Simulation summary

At the PBEsol level, Cu on Nb's site in NbSi2 (P6222) (remark: not checked against measurements) shows an E_f − E_f,min for Cu sites, Nb-rich limit bounded by zero native defect formation energy of 4.22 eV, an E_f − E_f,min for Cu sites, Si-rich limit bounded by zero native defect formation energy of 0.00 eV and a formation energy above that of the most favorable Cu site, for chemical potentials at the middle of their allowed range of 0.95 eV.

At the PBEsol level, a Cu-for-Ta substitution (CuTa) in TaSi2 (P6222) (remark: not checked against measurements) shows an E_f − E_f,min for Cu sites, Ta-rich limit bounded by zero native defect formation energy of 4.35 eV, an E_f − E_f,min for Cu sites, Si-rich limit bounded by zero native defect formation energy of 0.00 eV and a formation energy above that of the most favorable Cu site, for chemical potentials at the middle of their allowed range of 1.24 eV.

According to RPBE, a Cu-for-Si substitution (CuSi) in MoSi2 (I4/mmm) (remark: not checked against measurements) has an E_f − E_f,min for Cu sites, Mo-rich limit bounded by zero native defect formation energy of 0.00 eV, an E_f − E_f,min for Cu sites, Si-rich limit bounded by zero native defect formation energy of 2.88 eV and a formation energy above that of the most favorable Cu site, for chemical potentials at the middle of their allowed range of 0.00 eV.

At the r2SCAN level, a Cu-for-Rh substitution (CuRh) in RhSi (Pnma) (remark: not checked against measurements) shows an E_f − E_f,min for Cu sites, Rh-rich limit bounded by zero native defect formation energy of 2.52 eV, an E_f − E_f,min for Cu sites, Si-rich limit bounded by zero native defect formation energy of 0.00 eV and a formation energy above that of the most favorable Cu site, for chemical potentials at the middle of their allowed range of 0.00 eV.

According to r2SCAN, a Cu-for-Al substitution (CuAl) in Ru2Al3 (I4/mmm) (Al site, Wyckoff 4e) (remark: not checked against measurements) has an E_f − E_f,min for Cu sites, Ru-rich limit bounded by zero native defect formation energy of 0.00 eV, an E_f − E_f,min for Cu sites, Al-rich limit bounded by zero native defect formation energy of 2.11 eV and a formation energy above that of the most favorable Cu site, for chemical potentials at the middle of their allowed range of 0.34 eV.

At the RPBE level, a Cu-for-Al substitution (CuAl) in Al3Sc (Pm-3m) (remark: not checked against measurements) shows an E_f − E_f,min for Cu sites, Al-rich limit bounded by zero native defect formation energy of 0.00 eV, an E_f − E_f,min for Cu sites, Sc-rich limit bounded by zero native defect formation energy of 0.00 eV and a formation energy above that of the most favorable Cu site, for chemical potentials at the middle of their allowed range of 0.00 eV.